First-principles data

| Formula | Functional | Remark | Result |
|---|---|---|---|
| BeTe(110) deposited on SrZnF$_{4}$(001), coincidence cell 2 | r2SCAN+rVV10 | - | work of separation 0.949 J/m²; shortest distance across 1.54 Å; interface dipole 0.613 eV |
| La$_{2}$BiO$_{2}$(101) deposited on cubic GeTe(111) | r2SCAN+rVV10 | this method failed a lab check: work of separation | work of separation 0.880 J/m² |
| Cmcm VB(010) on P63/mmc Mg(10-10) | r2SCAN+rVV10 | - | work of separation 2.82 J/m²; shortest distance across 2.48 Å; contact potential 0.325 eV |
| Cmce P(010) on P42/mnm SnO2(110), fit 2 | r2SCAN+rVV10 | - | work of separation 0.452 J/m²; shortest distance across 2.60 Å; interface dipole -1.21 eV |
| Ag(111) deposited on NaH(100) | r2SCAN+rVV10 | this method failed a lab check: work of separation | work of separation 0.542 J/m² |
| WN(10-10) deposited on InPS$_{4}$(100) | r2SCAN+rVV10 | this method failed a lab check: work of separation | work of separation 0.230 J/m² |
| tetragonal MoO$_{2}$(100) deposited on CdTe(110) | r2SCAN+rVV10 | this method failed a lab check: work of separation | work of separation 0.165 J/m² |
| AuSn(10-10) deposited on La$_{2}$SiO$_{5}$(010) | r2SCAN+rVV10 | this method failed a lab check: work of separation | work of separation 0.673 J/m² |